{"compound": "orthorhombic AgCd3", "space_group": "Cmmm", "method": "hybrid DFT (HSE06)", "formation energy from the elements [eV/atom]": -0.03, "lab value": "AgCd3 (P63/mmc): formation enthalpy -20 kJ/mol (298 K)"}
{"compound": "rhombohedral MoNbTi6C4", "space_group": "R3m", "method": "SevenNet-l3i5 (machine-learned potential)", "formation energy from the elements [eV/atom]": -0.62}
{"compound": "monoclinic TaSn2Se4Te2", "space_group": "C2/m", "method": "BEEF-vdW", "formation energy from the elements [eV/atom]": -0.34}
{"compound": "LuMgPO", "space_group": "R-3m", "method": "MACE-MPA-0 (machine-learned potential)", "formation energy from the elements [eV/atom]": -2.08}